transition-state theory on rev-vdW-DF2//r2SCAN+rVV10 run on amorphous SiO2 with 4.1 OH per nm², reaction O-[C4H12NSi]* + HfI4 → O-HfI3* + [C4H12NSi]I at a full inhibitor layer of bis(dimethylamino)dimethylsilane (bound by SiMe2(NMe2)2 + H* → SiC4H12N* + C2H7N; 2.1 per nm²), less one molecule per cell,, 1.45 nm² cell, gas at 10 Pa (remark: not checked against measurements; one patch of a glass that a learned potential made; the reference layer relaxed to a lower form; the slab has a lower form; with estimated vibrations) finished: log10 of the rate constant from the adsorbed state in s⁻¹ at 250 °C = -2.5
r²SCAN run on alumina (R-3c), (11-20) cleavage, corundum phase, O termination on both faces, interlayer spacing 0.54 Å at the cleavage plane finished: broken-bond density = 22.4 per nm², constrained (uniaxial-strain) modulus M normal to the plane = 505 GPa
scalar-relativistic r2SCAN run on system of two uncharged Cu atoms in free space, interaction energy as a fraction of the bare internuclear repulsion, lowest state identified (remark: not checked against measurements) finished: screening function χ at an internuclear separation of 0.25 Å = 0.182, screening function χ at an internuclear separation of 0.3 Å = 0.141, screening function χ at an internuclear separation of 0.35 Å = 0.113, screening function χ at an internuclear separation of 0.4 Å = 0.0868, screening function χ at an internuclear separation of 0.45 Å = 0.0669, screening function χ at an internuclear separation of 0.5 Å = 0.0524
ωB97M-V//ωB97X-D3(BJ) run on the gas-phase dissociation AlCl3(SMe2)⁺ (in loosely held pieces) → AlCl3⁺ + Me2S (remark: not checked against measurements) finished: ΔE_diss(0 K) = 3.19 eV
B2GP-PLYP-D3(BJ)//ωB97X-D3(BJ) run on gas-phase dissociative ionization e⁻ + SnMe(OMe) → Sn(OMe) + CH3⁺ + 2 e⁻ (remark: not checked against measurements) finished: thermochemical threshold at 0 K = 12.21 eV
PBEsol run on Cu (Fm-3m), open step along [11-2] on the (111) surface, unreconstructed, one layer high (remark: not checked against measurements; fitted to a few narrow terraces) finished: inverse-square step repulsion constant A (A/w² contribution to the step energy per length at separation w) = 144 meV Å
r2SCAN-D4//ωB97X-D3(BJ) run on gas-phase ion-pair formation e⁻ + LaCl3(OMe2) → LaCl3⁻ + Me2O⁺ + e⁻ (remark: not checked against measurements) finished: thermochemical threshold at 0 K = 9.12 eV
transition-state theory on optB88-vdW//r2SCAN+rVV10 run on 4H-SiC(0001), with one OH on each top Si atom, MoOCl4 adsorbed, 0.98 nm² cell, gas at 10 Pa (remark: not checked against measurements; an electron probably moves on adsorption; on the hexagonally stacked one of this polytype's two terraces) finished: common logarithm of the fraction of sites occupied by the intact molecule at equilibrium at 250 °C, disregarding reactions = -7.0
HSE06 run on beta-silicon nitride, C-B pair (CSi–BSi), charge +1, spin 1, about Cs symmetry, nucleus: N with 3 Si at 1.70 to 1.73 Å, 2.59 Å from the atom with the most spin finished: ¹⁴N principal hyperfine coupling constant (smallest in magnitude) = 1.05 MHz, ¹⁴N A-tensor eigenvalue of intermediate magnitude = 1.15 MHz, ¹⁴N hyperfine A-tensor eigenvalue with the largest absolute value = 8.11 MHz, core-polarization contribution to the ¹⁴N isotropic hyperfine coupling constant = -2.16 MHz
r²SCAN run on interstitial nitrogen at the commensurate Ru(0001)/NiAl(110) interface, areal solute density 1/0.93 nm⁻², commensurate 8:15 surface cells, θ = 30°, ε(Ru) = -0.2%, -2.2% (remark: not checked against measurements; an idealized interface, with no sites tried inside the Ru) finished: energy of the solute at its most stable segregation site minus that at an interstitial site in bulk NiAl = -1.04 eV
detailed balance with unit sticking on rev-vdW-DF2 run on cyclo[CH2CH2CH2CHCH]* on Mo(321) (remark: this method missed its lab check on binding energies) finished: log10 k_des (s⁻¹) at 200 °C = -2.4, log10 k_des (s⁻¹) at 300 °C = 1.0, log10 k_des (s⁻¹) at 400 °C = 3.4
r²SCAN run on Σ = 3 [1-10] (22-1)//(001) asymmetrical tilt boundary in NaCl-type MgO (remark: not checked against measurements) finished: work of separation = 1.20 J/m²
PBEsol ΔSCF on r2SCAN geometries run on zinc blende Si0.5Ge0.5, H-P pair (H_i–P_Ge), an ordered alloy, charge 0, atom: P with 3 Si at 2.31 Å, part of the defect (remark: such values missed their lab check, which had only other elements; one k-point can split like atoms by about 0.3 eV) finished: P 2p BE shift referenced to the phosphorus-on-germanium defect with charge +1 = -1.08 eV
PBEsol run on monoclinic (P21/c) HfO2 with Pr on 12.5% of the cation sites and compensating vacancies on 3.12% of the O sites, stress-free, one quasi-random Hf28Pr4O62 cell (remark: not checked against measurements) finished: average high-frequency dielectric constant ε_∞ = 4.87
rev-vdW-DF2 run on NO* on W(110), simulation cell of 1.14 nm² in the surface plane (remark: at best metastable in rev-vdW-DF2) finished: mean adsorption energy per adsorbate at 0.9 per nm² (negative values mean binding) = -3.78 eV, mean adsorption energy per adsorbate at 3.5 per nm² (negative values mean binding) = -3.83 eV, mean adsorption energy per adsorbate at 5.3 per nm² (negative values mean binding) = -3.79 eV, mean adsorption energy per adsorbate at 17.6 per nm² (negative values mean binding) = -2.14 eV
HSE06 (relaxed in HSE06) run on a-In-Ga-Zn-O (In:Ga:Zn = 5:1:6) containing an H_i defect, 162-atom supercell, sample 1 (remark: a learned potential made the glass; the activation energy is too high, to judge by measurements) finished: E_m (long-range, from the deepest site), q = +1 = 1.16 eV
r2SCAN+rVV10//rev-vdW-DF2 run on SiF2N(CH3)2(a) → SiFN(CH3)2(a) + F(a) on the (110) face of CsCl-prototype RuSi terminated by both Ru and Si (remark: the same calculation in rev-vdW-DF2 missed its lab check) finished: activation energy from the adsorbed reactant = 1.15 eV
LDA run on rutile TiO2 with 2 Ga_Ti and 1 V_O per 8-f.u. cell, lowest-energy configuration found, (110) film coherently strained to SnO2, space group P1 (remark: not checked against measurements; for one orientation of the dopants) finished: total-energy difference (strained minus stress-free cell) = 234.9 meV per formula unit, in-plane stress (σ_xx + σ_yy)/2 (tensile positive) = 14.3 GPa, basal-parameter misfit strain imposed on the film plane (+ tensile, − compressive) = 3.85 %, in-plane lattice-mismatch strain via c (negative if compressive) = 8.36 %
r2SCAN with half a core hole run on amorphous In-Ga-Zn-O (In:Ga:Zn = 2:2:1), O atom (neighbours Ga at 1.83 Å (which has 4 O), Ga at 1.87 Å (4 O), In at 2.32 Å (6 O)), pristine structure from quench run 1, 1 eV line broadening, absolute energy scale set by the measured peak of ZnO (remark: such values missed their lab check; a learned potential made the glass) finished: O K-edge XANES onset energy at σ = 0.25 Mb = 532.24 eV, O K-edge XAS centroid (528–548 eV) = 539.08 eV, O K-edge XANES peak energy (peak 1 of 3) = 534.3 eV, absorption peak position E_peak at the O K edge (peak 2 of 3) = 538.0 eV, O K-edge XANES peak position (peak 3 of 3) = 544.9 eV
r2SCAN with a full core hole run on amorphous In-Ga-Zn oxide (In:Ga:Zn = 3:1:1), O atom (neighbours Ga at 1.88 Å (which has 4 O), In at 2.17 Å (6 O), In at 2.24 Å (6 O), In at 2.38 Å (5 O)), defect-free, quenched sample 1, 1 eV broadening, energy scale calibrated to ZnO's measured peak (remark: not checked against measurements; a learned potential made the glass) finished: O K-edge absorption cross section at the 1st of 3 peaks = 1.50 Mb, X-ray absorption cross-section σ at the 2nd of 3 O K-edge peaks = 0.68 Mb, oxygen K-edge X-ray absorption cross section at peak 3 of 3 = 0.62 Mb
HSE06 run on HfZrO4 (P21), As on O's site, an ordered alloy, on the 2a site with 2 Zr + 1 Hf + 1 O neighbours at a mean 2.21 Å finished: shortest As–O bond length, q = +1 = 1.90 Å, off-center displacement of As (charge state +1) = 0.71 Å, shortest As–Zr bond length, q = 0 = 2.43 Å, off-center displacement of As (charge state 0) = 0.52 Å, shortest As–Zr bond length, q = -1 = 2.41 Å, off-center displacement of As (charge state -1) = 0.61 Å
r2SCAN on r2SCAN+rVV10 geometries run on organosilicate glass (SiCOH) with two methyl groups to three Si (modelled as Si27C18O45H54), reaction Si-CH3 + CH3OH → Si-OCH3 + CH4 of one molecule with one Si-CH3 bond, at one 1.83 Å bond picked for a low transition state, with the attacked Si bonded to 3 O and 1 C, and the leaving C to 3 H and 1 Si at angles of 111°, 111° and 111° to the bond (remark: barely checked against measurements; the glass is a bond-switching model; probably about 0.2 eV too low, to judge by coupled cluster on molecules) finished: barrier height ΔE‡ relative to the infinitely separated molecule and glass = 1.78 eV, E_a (from the molecule's lowest state next to the bond) = 2.04 eV
PBEsol run on titanium nitride (Fm-3m), under uniaxial tension along [111], all other stress components relaxed (remark: past the first instability in r2SCAN) finished: true axial stress σ_t under 32.5% tensile strain = 101.8 GPa, true axial stress σ_t under 35% tensile strain = 105.0 GPa, true axial stress σ_t under 37.5% tensile strain = 107.5 GPa, true axial stress σ_t under 40% tensile strain = 109.1 GPa, true axial stress σ_t under 42.5% tensile strain = 109.6 GPa, true axial stress σ_t under 45% tensile strain = 108.6 GPa
HSE06-D3(BJ)//r2SCAN+rVV10 run on Si(100)-(2×1), with one Cl on each dimer atom, inhibitor layer of butanethiol (bound by BuSH + Cl* → C4H9S* + HCl), 1.18 nm² cell (remark: r2SCAN+rVV10 missed its lab check on layers' densities and losses; this layer may not form) finished: mean reaction energy of the molecules added between 0 and 0.8 per nm² = 0.01 eV, mean reaction energy of the molecules added between 0.8 and 1.7 per nm² = 0.01 eV, mean reaction energy of the molecules added between 1.7 and 2.5 per nm² = -0.11 eV, mean reaction energy of the molecules added between 2.5 and 3.4 per nm² = 0.02 eV, mean reaction energy of the molecules added between 3.4 and 4.2 per nm² = 0.01 eV, mean reaction energy of the molecules added between 4.2 and 5.1 per nm² = 0.31 eV
HSE06 run on wurtzite-structure AlN alloyed with Sc at 25% cation-site occupancy, Sc atoms filling entire columns along c, unstrained Al36Sc12N48 supercell (remark: the same calculation in r2SCAN+rVV10 missed its lab check) finished: kt² = 15.7 %
r2SCAN+rVV10 run on Hf0.5Zr0.5O2 with the monoclinic P21/c structure, N incorporated on 9.38% of anion sites, O-site vacancies (4.69%) providing charge compensation, zero external stress, random alloy modelled by one Hf16Zr16O55N6 SQS finished: unit-cell angle β = 99.3 °, V per cation = 34.86 Å³
r2SCAN+rVV10 run on antipolar orthorhombic (Pbca) Hf0.5Zr0.5O2 with Ce on 6.25% of the cation sites, clamped to the polar phase's (001) plane at 0% biaxial strain, in its own lowest orientation, one quasi-random Hf15Zr15Ce2O64 cell finished: average effective coordination number of Ce = 6.8, average bond distance of Ce to its bonded neighbors = 2.261 Å, average effective coordination number of Hf = 6.9, average bond distance of Hf to its bonded neighbors = 2.137 Å, average effective coordination number of Zr = 6.8, average bond distance of Zr to its bonded neighbors = 2.150 Å
rev-vdW-DF2 run on tmeda adsorbed on Ni/Si-terminated NiSi(010) (axes b < a < c), tmeda: tetramethylethylenediamine (remark: this method missed its lab check) finished: E_ads (negative if bound) = -1.53 eV, formation energy referenced to gas-phase CH4, NH3 and H2 = 4.21 eV
RPBE on r2SCAN+rVV10 geometries run on one Ir atom on free-standing monolayer graphene with a V2 defect singly H-terminated at all 4 rim sites (remark: the same calculation in r2SCAN+rVV10 missed its lab check) finished: E_TS − E_free atom for penetration through the sheet = -1.45 eV, energy change from an adatom on the pristine sheet to the transition state for crossing the sheet = -0.80 eV
PBE0-D3(BJ)/SMD//B3LYP-D4 run on the aqueous oxidation of the Si-Si bond of SiH(SiH3)(OH)-SiH3 (a cluster model of silicon) by H2O2, 3 further explicit waters, etchant at 1 mol/L, one-step oxidation (remark: this method missed its lab check) finished: Gibbs energy change ΔG for forming the prereaction complex from the separated reactants at 25 °C = 19.7 kJ mol⁻¹, Gibbs energy of the transition state relative to the separated reactants (2 Si-O bonds form, Si-Si breaks, O-O breaks and 2 H transfers, 25 °C) = 95.0 kJ/mol, product-complex free energy at 25 °C, referenced to the free reactants = -489.6 kJ mol⁻¹
r²SCAN run on a-InGaZnO4, O atom (bonded to 1 In, 1 Ga and 1 Zn; 2.95 Å from the defect) at an O vacancy (charge 0; the missing O was bonded to 3 In and 1 Ga; nearest metals In at 1.8 Å, In at 2.0 Å, In at 2.2 Å, Ga at 2.4 Å and Ga at 3.3 Å) (remark: such values missed their lab check; a learned potential made the glass) finished: NQCC C_Q for ¹⁷O = 3.15 MHz, quadrupole asymmetry parameter η = 0.83
PBE0-D3(BJ) run on gas-phase reaction Cr(C2Me2)(CO)5 → Cr(CO)5 + butyne, C2Me2: 2-butyne, butyne: 2-butyne (remark: this method missed its lab check) finished: reaction enthalpy for bond cleavage at 298 K = 103.3 kJ mol⁻¹, ΔS_rxn at 298 K and 1 bar = 167 J/(mol K)